Calculated properties

DFT (r2SCAN) predicts that solute Al atoms in Si2Ti (space group Cmcm, no. 63) (rich limits set by the pure elements or spontaneous vacancies, ignoring other compounds) (remark: not checked against measurements) has a Q_int (equilibrium, Ti-rich, from the most stable site) of 6.20 eV and a Q_int (equilibrium, Si-rich, from the most stable site) of 5.49 eV.
DFT (r2SCAN) predicts that dissolved Ti in NbSi2 (space group P6222) (rich limits set by the pure elements or spontaneous vacancies, ignoring other compounds) (remark: not checked against measurements) has a Q_int (equilibrium, Nb-rich, from the most stable site) of 4.34 eV and a Q_int (equilibrium, Si-rich, from the most stable site) of 5.95 eV.
RPBE on r2SCAN geometries gives solute Be atoms in Pd2Si (space group P-62m, no. 189) (rich limits set by the pure elements or spontaneous vacancies, ignoring other compounds) (remark: not checked against measurements) a Q_int (equilibrium, Pd-rich, from the most stable site) of 2.71 eV and a Q_int (equilibrium, Si-rich, from the most stable site) of 1.54 eV.
optB86b-vdW on r2SCAN geometries gives dissolved Ge in VN (space group P-6m2) (rich limits set by the pure elements or spontaneous vacancies, ignoring other compounds) (remark: not checked against measurements) a Q_int (equilibrium, V-rich, from the most stable site) of 8.21 eV and a Q_int (equilibrium, N-rich, from the most stable site) of 10.32 eV.
optB86b-vdW on r2SCAN geometries gives solute Nb atoms in SiTi (space group Pnma, no. 62) (rich limits set by the pure elements or spontaneous vacancies, ignoring other compounds) (remark: not checked against measurements; this route is in doubt) a Q_int (equilibrium, Ti-rich, from the most stable site) of 6.24 eV and a Q_int (equilibrium, Si-rich, from the most stable site) of 7.78 eV.
optB86b-vdW on r2SCAN geometries gives solute Ga atoms in NTa (space group P-62m, no. 189) (rich limits set by the pure elements or spontaneous vacancies, ignoring other compounds) (remark: not checked against measurements; may not be converged with the cell's size; this route is in doubt) a Q_int (equilibrium, Ta-rich, from the most stable site) of 7.51 eV and a Q_int (equilibrium, N-rich, from the most stable site) of 10.19 eV.
PBEsol on r2SCAN geometries gives dissolved Be in NbN (space group P-6m2) (rich limits set by the pure elements or spontaneous vacancies, ignoring other compounds) (remark: not checked against measurements) a Q_int (equilibrium, Nb-rich, from the most stable site) of 4.85 eV and a Q_int (equilibrium, N-rich, from the most stable site) of 6.24 eV.
DFT (r2SCAN) predicts that solute Li atoms in MoN (space group Pnma, no. 62) (rich limits set by the pure elements or spontaneous vacancies, ignoring other compounds) (remark: not checked against measurements; the perfect host can distort, which makes this less sure; this route is in doubt) has a Q_int (equilibrium, Mo-rich, from the most stable site) of 5.92 eV and a Q_int (equilibrium, N-rich, from the most stable site) of 6.94 eV.